DFT results

A surface Ta atom (bonded to 5 N, and to Cl of the adsorbate; 0.6 Å below the adsorbate-free surface's top heavy atom) beside reacted Cl2 (split into 2 × Cl (on Ta)) on bare cubic TaN(100), distorted (coverage 0.65 per nm²) was studied in PBEsol ΔSCF on r2SCAN+rVV10 geometries (remark: its lab check passed, but had no case like this; the thin slab distorts; the surface is metastable, as it has a lower form; the slab is probably too thin, so it may be 0.4 eV off; other products may be lower), where its tantalum 4f7/2 core-electron binding energy shift (ΔCEBE) from the same level in the substrate equals -0.26 eV.